First-principles data

reaction CHC(O)CHCC(C)CC* + O* → CCC(C)CCHC(C)O* + OH* on the Ru(10-11) surface / optB88-vdW//rev-vdW-DF2 (remark: the same calculation in rev-vdW-DF2 missed its lab check) / activation barrier from the separately adsorbed reactants: 1.72 eV
reaction CH3C(C)O* + O* → CH2C(C)O* + OH* on the Mo(321) surface / rev-vdW-DF2 (remark: this method missed its lab check) / activation barrier from the separately adsorbed reactants: 1.33 eV